Computed values

Formula & Space group & System & Theory & Mean density of states in a window of roughly ±0.2 eV centred on E$_{F}$ [states/eV per atom] & Total energy per atom referenced to zero strain [meV atom⁻¹] & Direction-averaged in-plane stress σ$_{ip}$ (positive for tension) [GPa] \\
\hline
In$_{2}$Te & No. 63 & +2% isotropic strain within the (100) plane & r2SCAN+SOC & 0.345 & 4.086 & 1.022 \\